4H-carborundum (P6_3mc), Ti_Si–V_Si center, on the hexagonal site of Si and the quasi-cubic site of Si, net spin 2 μB at charge -2 and 1 μB at charge -3 by DD-r2SCAN (remark: such values missed their lab check) -> relaxation energy in charge state -2, from the equilibrium geometry of charge state -3 0.41 eV, Huang–Rhys factor for lattice relaxation after the charge-state change -3 → -2, evaluated in charge state -2 6.8, effective vibrational quantum ħΩ at charge -2 along the generalized coordinate Q between charge states -2 and -3 53 meV, relaxation energy in charge state -3, from the equilibrium geometry of charge state -2 0.40 eV, Huang–Rhys factor for lattice relaxation after the charge-state change -2 → -3, evaluated in charge state -3 6.6, effective vibrational quantum ħΩ at charge -3 along the generalized coordinate Q between charge states -2 and -3 54 meV
interstitial O near the interface of amorphous HfO2 on amorphous InGa3Zn2O8, 6.3 Å into the amorphous InGa3Zn2O8 from interface 1, bonded to 1 Ga + 1 O at charge +1, bonded to 1 Ga + 1 In + 2 Zn at charge -2 by HISS (remark: one site in one model; the same calculation in HSE06 missed its lab check) -> defect level (+1/0) above E_V of a-InGa3Zn2O8 1.70 eV
Fe/Cu(111) (single adatom, B step, triangular microfacet) by transition-state theory on RPBE with r2SCAN+rVV10's prefactor (remark: the same calculation in r2SCAN+rVV10 missed its lab check on barriers; only a scale, as the barrier is under 3 kT) -> intralayer hop rate per path on the terrace, 25 °C 4.2e+11 s⁻¹, intralayer hop rate per path on the terrace, 100 °C 5.8e+11 s⁻¹, intralayer hop rate per path on the terrace, 250 °C 8.4e+11 s⁻¹, intralayer hop rate per path on the terrace, 400 °C 1e+12 s⁻¹
fluorinated monoclinic HfO2(-111), with 18.3 F per nm², one impact of a neutral 25 eV Ne atom, incident along the normal, aimed at a point 0.1 Å from the highest Hf atom, on a line that passes 0.54 Å from F 1.8 Å above the top and 0.10 Å from Hf at the top, slab at 0 K by PBEsol on r2SCAN geometries (remark: not checked against measurements; one trajectory, not a mean) -> net energy change of the relaxed slab plus any departed species at rest, relative to the pristine slab and the free projectile 2.39 eV
substitutional Mn on Si sites at the Σ11 (113)[1-10] symmetric tilt grain boundary of fluorite-type NiSi2, one solute atom per 0.72 nm² by PBEsol (remark: not checked against measurements) -> segregation energy at the most stable site, relative to a substitutional site in bulk NiSi2 (negative = favorable segregation) -0.51 eV
Si vacancy defect near the (111) Si/SiO2 interface, 0.7 Å into the Si from interface 2, at a site bonded to 1 O + 3 Si by TASK (remark: one site in one model; one charge is only metastable; not converged with the cell's size; the same calculation in HSE06 missed its lab check) -> (+1/0) charge transition level above the Si VBM -0.33 eV
rutile SnO2 (P42/mnm), Mo on Sn's site, charge +1, spin 1/2, about D2h symmetry, nucleus: O with 1 Mo at 1.95 Å and 2 Sn at 2.15 Å, 1.95 Å from the atom with the most spin, mean of 2 alike by DD-PBE0 on HSE06 geometries -> isotropic hyperfine parameter a for ¹⁷O 2.63 MHz, ¹⁷O anisotropic hfi parameter (A∥ − a)/2 1.48 MHz, ¹⁷O NQCC 3.79 MHz, N↑ − N↓ in the atom's Voronoi cell -0.010 electrons
Si(OSiH3)(NH2)2-NHSiH3 + H2F3⁻ reaction in water (Si–N cleavage, silicon oxynitride cluster model), 3 further explicit waters, etchant at 1 mol/L, associative path by ωB97M-V/SMD//B3LYP-D4 (remark: this method missed its lab check) -> complexation free energy at 25 °C (reactant complex minus separated reactants) 15.0 kJ mol⁻¹, Gibbs free energy of the first transition state (Si-F bond formation) relative to the separated reactants at 25 °C 27.5 kJ mol⁻¹, Gibbs energy change from the separated reactants to the first intermediate (adduct) at 25 °C -36.4 kJ mol⁻¹, TS2 free energy referenced to the free reactants (H-transfer step, T = 25 °C) -20.9 kJ mol⁻¹, G_rel of intermediate 2 (adduct, 25 °C, reference: reactants at infinite separation) -48.4 kJ mol⁻¹, free energy of the Si–F bond-forming transition state TS3 relative to the isolated reactants at 25 °C -13.0 kJ mol⁻¹
the reaction SiH3CH3* → SiH2CH3* + H* on Co/Si-terminated CoSi(100) precovered with 1.9 (Cp) per nm², 1.56 nm² cell by harmonic transition-state theory on optB88-vdW//rev-vdW-DF2 (remark: the same calculation in rev-vdW-DF2 missed its lab check on clean surfaces' barriers; it may split as it lands) -> base-10 logarithm of the forward reaction rate constant in s⁻¹ at 200 °C 11.3, base-10 logarithm of the forward reaction rate constant in s⁻¹ at 300 °C 11.6, base-10 logarithm of the forward reaction rate constant in s⁻¹ at 400 °C 11.8
dissociation (CH3)2NNH2* → CH3N(CH2)NH2* + H* on the Mo(110) surface precovered with 1.1 toluene molecules per nm², 1.75 nm² cell by harmonic transition-state theory on rev-vdW-DF2 (remark: this method missed its lab check on clean surfaces' barriers; may be too fast, as any rise to the separated fragments isn't counted) -> base-10 logarithm of the forward reaction rate constant in s⁻¹ at 200 °C 9.3, base-10 logarithm of the forward reaction rate constant in s⁻¹ at 300 °C 9.9, base-10 logarithm of the forward reaction rate constant in s⁻¹ at 400 °C 10.3
a Si vacancy near the interface of SiO2 on 4H-SiC(1-100), 0.2 Å into the 4H-SiC from interface 2, at a site bonded to 3 C + 1 O, Fermi level at the VBM of 4H-SiC, against Si by HSE06 (remark: one site in one model; not checked against measurements) -> E_f (q = -2) 12.65 eV, E_f (q = -3) 15.80 eV, E_f (q = -4) 19.50 eV
V_O in amorphous In-La-O (In:La = 5:1 at. ratio), mean over sites by DD-PBE0 + transition-state theory with r2SCAN prefactors (remark: a learned potential made the glass; not checked against measurements; only 4 of 12 sites gave a value; in r2SCAN it would probably ionise first at most sites; a larger cell would probably lower r2SCAN's barrier at most sites) -> log₁₀ Γ_v (Γ_v in s⁻¹), minimum-barrier vacancy hop, charge 0, T = 100 °C -8.8, log₁₀ Γ_v (Γ_v in s⁻¹), minimum-barrier vacancy hop, charge 0, T = 250 °C -2.4, log₁₀ Γ_v (Γ_v in s⁻¹), minimum-barrier vacancy hop, charge 0, T = 400 °C 1.2
SrF2 (Fm-3m), fluorite-type structure, in tension along [111], other stresses relaxed by r2SCAN -> transverse strain along [1-10] at 1% tensile strain -0.3 %, transverse strain along [1-10] at 2.5% tensile strain -0.7 %, transverse strain along [1-10] at 5% tensile strain -1.4 %, transverse strain along [1-10] at 7.5% tensile strain -2.0 %, transverse strain along [1-10] at 10% tensile strain -2.6 %, transverse strain along [1-10] at 12.5% tensile strain -3.0 %
amorphous In-Ga-Zn oxide (In:Ga:Zn = 3:2:1), O atom (bonded to 1 In and 2 Ga; 2.79 Å from the defect) at interstitial H (charge -1; as H on metal; nearest metals Ga at 1.6 Å, Zn at 1.8 Å, Ga at 2.9 Å, Ga at 3.2 Å and In at 3.4 Å) by r2SCAN (remark: such values missed their lab check; a learned potential made the glass; usually not the lowest form at this charge) -> ¹⁷O C_Q 6.36 MHz, electric field gradient asymmetry parameter 0.21
β-Si3N4(0001) with 6.0 NH2 and 6.0 NH per nm², etch step (*N)2ZrF2 + HF(g) → (*N)ZrF3 + *NH (HF breaking the Zr-N back bond; once the site has reacted with 1 HF; Zr in place of the reacting Si atom; the site also has a dative bond to *NH; the site also has a dative bond to *NH2), 1.50 nm² cell by RPBE//r2SCAN+rVV10 (remark: r2SCAN+rVV10 missed its lab check on barriers; a higher saddle may lie on the way; the saddle covers only a later part of the step; the saddle may be that of another motion) -> E_act (adsorbed reactants → TS) 0.03 eV, saddle-point energy relative to the separated-reactant asymptote -0.42 eV, effective barrier (largest energy rise from an earlier to a later state along the pathway) 0.05 eV
TS of the gas-phase protonolysis RuOF4 + HN(CH3)2 → RuO(N(CH3)2)F3 + HF, singlet path by ωB97X-D3(BJ) -> unsigned imaginary frequency ν_i 629 1/cm, sum of Hirshfeld charges on the atoms of the first reactant -0.20 e
bare monoclinic ZrO2(001), etch step PF3(g) → F (on 2 Zr) + PF2 (on 1 O and 1 Zr), with the surface's Zr-O parted (PF3 breaking its P-F bond), 1.07 nm² cell by r2SCAN+rVV10 (remark: the surface is metastable, as it has a lower form) -> net Bader charge on the reacting Zr atom at the saddle point 2.66 e, net Bader charge on the reacting O atom at the saddle point -1.30 e, net Bader charge on the reacting P atom at the saddle point 2.29 e, net Bader charge on the reacting F atom at the saddle point -0.81 e
substitutional Pd at the Mo site 1.5 Å below the Si-terminated Mo3Si(110) surface, Pd relaxes off the site by BEEF-vdW on rescaled rev-vdW-DF2 geometries (remark: the same calculation in rev-vdW-DF2 missed its lab check on pure metals) -> E_sub (Pd replacing Mo, solid Pd and Mo as references) 0.72 eV, segregation energy ΔE_seg referenced to a like site 4.1 Å beneath the surface (negative values favour this site) -0.62 eV
interstitial H near the interface of Al2SiO5 on GaN(0001), 2.4 Å into the GaN from interface 2, the N face, (000-1), of GaN against Al2SiO5, bonded to 1 Ga + 1 N at charge +1, bonded to 2 Ga at charge -1 by HSE06 (remark: one site in one model; a metastable level; this method missed its lab check) -> E_t − E_v (0/-1), GaN 1.87 eV, conduction band minimum of GaN minus the (0/-1) charge transition level 1.34 eV, defect level (0/-1) above E_V of a-Al2SiO5 2.82 eV, E_c − E(0/-1), amorphous Al2SiO5 2.89 eV
amorphous ternary oxide containing indium and zinc in a mole ratio of 1 to 1, In atom (with a share of the trapped electrons; neighbours O at 2.15, 2.29, 2.29, 2.36 and 2.38 Å; nearest metal Zn at 2.79 Å; 3.97 Å from the defect) at an O vacancy holding one H (charge -1; as H on metal; the missing O was bonded to 1 In and 2 Zn; nearest metals Zn at 1.8 Å, In at 2.4 Å, Zn at 2.4 Å, In at 3.4 Å and Zn at 3.7 Å) by r2SCAN (remark: a learned potential made the glass; it may ionize in a larger cell; metals trap two of the electrons, and in HSE06 such forms are almost never as stable as charge +1) -> increase in s-electron count within the atomic sphere relative to the same atom without the defect 0.09
amorphous In-Ga-Zn oxide (In:Ga:Zn = 5:1:6), In atom (bonded to 5 O; 3.31 Å from the defect) at an O vacancy (charge +2; the missing O was bonded to 2 In and 2 Zn; nearest metals Zn at 2.1 Å, In at 2.2 Å, In at 2.3 Å, Zn at 2.4 Å and Zn at 3.2 Å) by r2SCAN (remark: not checked against measurements; a learned potential made the glass; without the cell's charged background, about 0.2 eV higher per unit of positive charge; with the core hole its sign may differ) -> initial-state ΔBE(In 1s) vs. the In mean in the defect-free film -0.28 eV, ΔE_B(In 1s, initial state) with respect to the same site in the defect-free cell -0.23 eV
zinc-blende gallium(III) arsenide (F-43m), S_As–H_i center, net spin 0 μB at charge +2 and 1 μB at charge +1, in a metastable form at charge +1 by DD-r2SCAN (remark: one charge is never the lowest (negative U); the pair isn't bound at some charges) -> ΔQ in the one-dimensional configuration coordinate diagram (+2/+1) 2.94 amu^½ Å, max. atomic displacement, +2/+1 0.21 angstrom
amorphous Si44O66 cell representing SiOₓ at x = 1.5, one HF molecule, at one cell's lowest site, centred 2.42 Å from the nearest atom of the undisturbed glass, closest contact H to O 1.48 Å by r2SCAN on r2SCAN+rVV10 geometries (remark: not checked against measurements; the glass is a bond-switching model) -> solution energy E_sol (gas-phase reference, negative = bound) -0.47 eV
ruthenium monosilicide (Pm-3m), solute Fe atoms, rich limits set by the pure elements or spontaneous vacancies, ignoring other compounds by PBEsol on r2SCAN geometries (remark: not checked against measurements) -> Ru-rich equilibrium activation enthalpy of interstitial diffusion, with its most stable site as the zero of energy 5.91 eV, Si-rich equilibrium activation enthalpy of interstitial diffusion, with its most stable site as the zero of energy 6.83 eV